First-principles data

DFT (r2SCAN) run on amorphous InGaZnO4 of low density (5.53 g/cm³), O atom (bonded to 2 In and 1 Zn; 2.43 Å from the defect) at interstitial H (charge -1; as a hydroxyl; nearest metals Zn at 2.3 Å, In at 2.5 Å, In at 2.6 Å, In at 3.0 Å and Ga at 3.5 Å) (remark: not checked against measurements; a learned potential made the glass; metals trap two of the electrons, and in HSE06 such forms are almost never as stable as charge +1; includes a lasting rearrangement of the glass; without the cell's charged background, about 0.2 eV higher per unit of positive charge; with the core hole its sign may differ) finished: initial-state O 1s binding-energy shift (relative to its element's mean in the defect-free film) = -0.69 eV, initial-state O 1s binding-energy shift (relative to the same atom without the defect) = -0.62 eV